Calculated properties

Task: estimate the DFT (PBE) result for Ni2PAs (Amm2) (Amm2 order with 39% unlike pairs) (remark: doubtful: it includes the strain energy of another functional's geometry).
Answer: formation energy -0.32 eV per atom

Task: estimate the DFT (r2SCAN) result for As3 Ga7 P4 (R3m, no. 160) (remark: doubtful: it includes the strain energy of another functional's geometry).
Answer: formation energy -0.48 eV per atom

Q: What does LAK give for C1 Mo1 Si1 Ti1 (R3m, no. 160) (remark: doubtful: it includes the strain energy of another functional's geometry)?
A: The formation energy is -0.35 eV per atom.

Q: What does rVV10 give for C3 Ge2 Si4 Zr1 (P3m1, no. 156)?
A: The formation energy is 0.07 eV per atom.

Task: estimate the rev-vdW-DF2 result for Hf1 Nb3 Si4 (Pm, no. 6).
Answer: formation energy -0.60 eV per atom

Q: What does DFT (PBE) give for Cd3In2GeO8 (Cm) (remark: doubtful: it includes the strain energy of another functional's geometry)?
A: The formation energy is -1.21 eV per atom.

Task: estimate the rSCAN result for La2ScAlO6 (R-3).
Answer: formation energy -3.78 eV per atom

Q: What does DFT (r2SCAN) give for Nb1 S4 Sn1 (P3m1, no. 156) (remark: doubtful: it includes the strain energy of another functional's geometry)?
A: The formation energy is -0.79 eV per atom.